Computed values

Q: What does vdW-DF3-opt1 give for a neutral Hf-on-Ta antisite (Hf$_{Ta}$) in Hf$_2$TiTaN [P4/mmm] (30-atom cell)?
A: The near-Fermi-level density of states (DOS, window half-width ≈ 0.4 eV) is 0.789 states/eV per atom.

Task: estimate the DFT-r2SCAN result for Heusler FeCo2Ge [Fm-3m].
Answer: near-Fermi-level density of states (DOS, window half-width ≈ 0.4 eV) 0.232 states/eV per atom, spin polarisation near the Fermi level 30.38 % and maximum site-projected spin moment 3.143 Bohr magnetons